Computed values

Within r2SCAN+D3(BJ), a freestanding sheet of Sn2ZnO3 (space group Pmmn) (1-layer) is found to have an energy of cleavage of 0.30 J/m2.
Within r2SCAN+rVV10, a freestanding sheet of Fe3GeTe2 (space group P63/mmc) (thickness of 2 layers) is found to have an energy of cleavage of 0.43 J/m2.